crystal  symmetry  case  method  remark  DOS within ~0.2 eV of EF [states/eV per atom]
TaW5 (1 0 0)  C2/m, No. 12  14.3 Å thick  BEEF-vdW  doubtful  0.672